DFT results

When a neutral Zr vacancy (V(Zr)) in ZrPd4Zn5 (No. 123) (40-atom simulation cell, with respect to the elemental phases) is calculated with HSE06 (remark: doubtful: it includes the strain energy of another functional's geometry), the formation energy E_f is 2.13 eV.